DFT results

Within r2SCAN+U, Ni7In2Si8O26 (space group P1) (remark: the magnetic order is undecided) is found to have a net moment of 0.14 μB/atom.
cubic LuPd$_{2}$Zn (space group Fm$\bar{3}$m) was studied in GGA-PBE, where its net moment equals 0.00 μB/atom.
rhombohedral CsCrH$_{2}$F$_{2}$ (space group R3m) was studied in r2SCAN+rVV10 (remark: the magnetic order is undecided), where its net moment equals 0.17 μB/atom.
tetragonal LiNdS$_{2}$ (space group I4$_{1}$/amd) was studied in r²SCAN (remark: 4f moments left out), where its net moment equals 0.00 μB/atom.
tetragonal barium diuranate (space group I4$_{1}$/amd) was studied in r²SCAN, where its net moment equals 0.00 μB/atom.
tetragonal RbCu$_{2}$F$_{7}$ (space group P4/nbm) was studied in r²SCAN, where its net moment equals 0.00 μB/atom.
La7Pt9Bi2 (space group Cmmm) was studied in GGA-PBE, where its net moment equals 0.00 μB/atom.
CoRhPd6 (space group Fm-3m) was studied in r²SCAN, where its net moment equals 0.62 μB/atom.